Simulation summary

formula  space group  system  functional  remark  result  measured
zeta′-SnAu5  -  In incorporated on the Sn sublattice (InSn), substitution level 1/4  DFT (LDA)  doubtful  DOS within ~0.4 eV of E_F 0.300 states/eV per atom  -
TiHf2C3  No. 139  -  DFT-PBEsol  -  DOS within ~0.4 eV of E_F 0.151 states/eV per atom  -
SnTiS3Te  No. 156  neutral vacant Ti site (VTi), 24-atom supercell  PBE+D3(BJ)  -  DOS within ~0.4 eV of E_F 0.186 states/eV per atom  -
rock-salt SnAs  No. 225  -  DFT-PBEsol  -  DOS within ~0.4 eV of E_F 0.354 states/eV per atom  -
LaSb2As3  No. 38  Sn incorporated on the As sublattice (SnAs) (next to 6 Sb), 8.33% Sn-doped, at a (10-10) biaxial strain of +1.5% (ordered structure's axes)  DFT-PBE  -  DOS within ~0.4 eV of E_F 0.426 states/eV per atom  -
Ru2ThB2  No. 70  Fe incorporated on the Ru sublattice (FeRu), dopant: Fe, 12.5%  TPSS  -  DOS within ~0.4 eV of E_F 0.386 states/eV per atom  -
Hg2AsI  No. 160  -  DFT-PBEsol  -  DOS within ~0.4 eV of E_F 0.113 states/eV per atom  -
SnTaSe4  No. 164  I incorporated on the Se sublattice (ISe) (next to 3 Sn), substitution level 1/16  optB88-vdW  -  DOS within ~0.4 eV of E_F 0.438 states/eV per atom  -
MnCo7  R-3m  -  DFT-PBE  -  DOS within ~0.4 eV of E_F 1.338 states/eV per atom; spin polarisation of the electronic states near the Fermi level -56.37 %; largest local magnetic moment (spin contribution) 2.738 μ_B  -
SnIn2Au2Sb  No. 25  Ag incorporated on the In sublattice (AgIn) (site 1 of 4), substitution level 1/8  DFT-PBEsol  -  DOS within ~0.4 eV of E_F 0.386 states/eV per atom  -
Cu3InO2  No. 166  neutral vacant Cu site (VCu), 24-atom supercell  DFT (r2SCAN)  doubtful  DOS within ~0.4 eV of E_F 0.153 states/eV per atom  -
CuSnO2  P4mm  -  DFT (r2SCAN)  doubtful  DOS within ~0.4 eV of E_F 0.331 states/eV per atom  -
MnSn2  I4/mcm  -  LAK  -  DOS within ~0.4 eV of E_F 0.560 states/eV per atom; spin polarisation of the electronic states near the Fermi level -27.69 %; largest local magnetic moment (spin contribution) 3.278 μ_B  ordered moment 2.3 μB (tetragonal, for Mn, neutron diffraction)
AlZr2HfC4  No. 47  neutral antisite Zr on the Hf sublattice (ZrHf), 32-atom supercell  rSCAN  -  DOS within ~0.4 eV of E_F 0.363 states/eV per atom  -
C40 VSi2  -  Ge incorporated on the Si sublattice (Ge(Si)), dopant: Ge, 16.7%  vdW-DF-C09  -  DOS within ~0.4 eV of E_F 0.463 states/eV per atom  -
NaLiBa6N2  P-6m2  neutral Ba interstitial, 30-atom cell  DFT-PBEsol  -  DOS within ~0.4 eV of E_F 0.853 states/eV per atom  -
BiSn5Cu3Au3  No. 156  Ag incorporated on the Au sublattice (AgAu) (site 2 of 3), dopant: Ag, 16.7%  DFT-PBEsol  -  DOS within ~0.4 eV of E_F 0.367 states/eV per atom  -
WTiSiGe  Pmm2  Nb substituting for W, 1 in 8  DFT-PBEsol  -  DOS within ~0.4 eV of E_F 0.481 states/eV per atom  -
GaMo2C MAX phase  No. 194  W incorporated on the Mo sublattice (WMo), dopant: W, 25%  PW91  -  DOS within ~0.4 eV of E_F 0.585 states/eV per atom  -
Ni3PdPt2Si3  Amm2  -  DFT (r2SCAN)  -  DOS within ~0.4 eV of E_F 0.235 states/eV per atom; ΔE_mix vs. Amm2 Pd4Pt2Si3 and Amm2 Ni4Pt2Si3 61.14 meV per atom  -
Hf2CN  No. 123  Cl incorporated on the N sublattice (ClN), substitution level 1/8  DFT-PBE  -  DOS within ~0.4 eV of E_F 0.234 states/eV per atom  -
MoWSi4  No. 65  -  DFT (r2SCAN)  -  DOS within ~0.4 eV of E_F 0.094 states/eV per atom  -
Mo2W2NbC5  No. 156  neutral vacant W site (VW) (site 2 of 2), 40-atom supercell  DFT (r2SCAN)  -  DOS within ~0.4 eV of E_F 0.297 states/eV per atom  -
orthorhombic RuB2  -  Ni incorporated on the Ru sublattice (NiRu), substitution level 1/8  DFT (r2SCAN)  -  DOS within ~0.4 eV of E_F 0.280 states/eV per atom  -
MoB2  No. 194  neutral vacant Mo site (VMo), 48-atom supercell  DFT (r2SCAN)  -  DOS within ~0.4 eV of E_F 0.268 states/eV per atom  -
NbTa7  No. 229  -  DFT (r2SCAN)  -  DOS within ~0.4 eV of E_F 1.256 states/eV per atom  -
RuAlLa  No. 74  neutral antisite Al on the Ru sublattice (AlRu), +2.25% biaxial strain in the (001) plane of the ordered structure, 24-atom supercell  MS2  -  DOS within ~0.4 eV of E_F 0.668 states/eV per atom  -
Ni2CoSi6  No. 164  In incorporated on the Si sublattice (InSi) (next to 4 Ni), dopant: In, 16.7%  LDA (VWN)  -  DOS within ~0.4 eV of E_F 0.294 states/eV per atom  -
ZrVCN  No. 156  P incorporated on the N sublattice (P(N)), dopant: P, 11.1%  DFT-PBEsol  -  DOS within ~0.4 eV of E_F 0.650 states/eV per atom; total spin moment per cell 0.001 μ_B; largest local magnetic moment (spin contribution) 0.000 μ_B  -
NiFeAs4  No. 166  -  MS2  -  DOS within ~0.4 eV of E_F 0.488 states/eV per atom  -
TiZrN2  No. 156  neutral vacant Zr site (VZr), 36-atom supercell  DFT-PBEsol  -  DOS within ~0.4 eV of E_F 0.318 states/eV per atom  -
WMoGe2Si2  P4mm  -  DFT-PBE  -  DOS within ~0.4 eV of E_F 0.199 states/eV per atom  -